[HISS] Mo1 Pd4 W1 (P4/mmm, tetragonal): calculated band gap = 0.00 eV
[rSCAN] In2 Pd1 (I4/mcm, tetragonal): density of electronic states g(E) within roughly 0.4 eV on either side of the Fermi level = 0.375 states/eV per atom
[SOGGA] Be4 Hg2 S3 Se3 (P3m1, trigonal): wavenumber of the lowest-lying optical phonon at the Brillouin zone centre (negative if imaginary) = 24.59 cm^-1
[HSE06 hybrid DFT] KICl (Cm): calculated minimum direct band gap = 2.983 eV, G_VRH = 2.63 GPa, E_VRH = 7.14 GPa, Poisson's ratio (Voigt–Reuss–Hill average) = 0.356, polycrystalline P-wave velocity = 2.125 km/s, S-wave velocity of the polycrystalline material = 1.004 km/s
[HSE06 hybrid DFT] Al2 Ni1 Rh1 (P3m1, trigonal): calculated band gap = 0.00 eV
[PET-OMAD-S (machine-learned potential)] C1 Ge3 Si2 (I-4m2, tetragonal): mean atomic volume = 17.9 Å^3/atom
[r2SCAN meta-GGA] Ca4SbTe2Cl (I4/mmm): mean atomic volume = 31.3 Å^3/atom
[r2SCAN meta-GGA] Ga2 Mg1 Te4 (P-42m, tetragonal): calculated minimum direct band gap = 1.042 eV